First-principles data

r²SCAN gives CaNa3B6C6 in P312 a formation energy of -0.15 eV/atom. r2SCAN+U predicts that Co2CdBa3O6 in Pnma has a formation energy of -2.08 eV/atom. r²SCAN predicts that Cu2Nb3Ti2 in I4/mmm has a formation energy of -0.06 eV/atom. r2SCAN+D4 gives NbTiTe3 in Cm a formation energy of -0.66 eV/atom. r2SCAN+U gives neodymium oxytungstate in P212121 a formation energy of -3.20 eV/atom. Measurements on Nd2WO6 (C2/c) find a formation enthalpy of -2831 kJ/mol, or -3.26 eV/atom. r²SCAN predicts that sodium trifluorostannate in Pnma has a formation energy of -2.60 eV/atom. r²SCAN predicts that WZr2N2 in I4/mmm has a formation energy of -1.52 eV/atom. r2SCAN+rVV10 predicts that (PH2F2)(BF4) in P1 has a formation energy of -2.24 eV/atom.